Q: What does r2SCAN+rVV10 give for a shorted capacitor of wurtzite Ga0.67Sc0.33N (0001) between Pd(111) electrodes (8 cation planes thick, ordered alloy with zigzag chains of the rarer cation, fcc Pd strained to fit the film, abrupt single-domain model, at the interface that the polarization points away from) (remark: not checked against measurements)?
A: The number of contacts per unit area between film N and electrode Pd atoms is 10.6 per nm², the d<sub>min</sub>(N_film–Pd_electrode) is 2.07 Å, the mean interfacial bond length between film N and electrode Pd is 2.08 Å, the number of contacts per unit area between film Sc and electrode Pd atoms is 14.1 per nm², the d<sub>min</sub>(Sc_film–Pd_electrode) is 2.69 Å and the mean interfacial bond length between film Sc and electrode Pd is 3.38 Å.